Within PBE, the (110) surface of TaTiRu2 (P4/mmm) (4.4 Å film) is found to have a surface energy per unit area of 2.18 J m⁻².